First-principles data

With HSE06 ΔSCF on r2SCAN+rVV10 geometries, we obtain for a Si atom (in C5H16NSi, which has no bond to the surface; bonded to N and 3 C) of reacted SiMe3(NMe2) (turned into C5H16NSi (with H from the slab, with no bond to the surface)) on α-quartz SiO2(10-10) with 7.6 vicinal silanols per nm² (coverage 0.76 per nm²) (remark: not checked against measurements; other products may be lower) a ΔBE(Si 2p3/2) vs. Si bonded to N and 3 C in Me3SiNMe2(g) of 1.46 eV.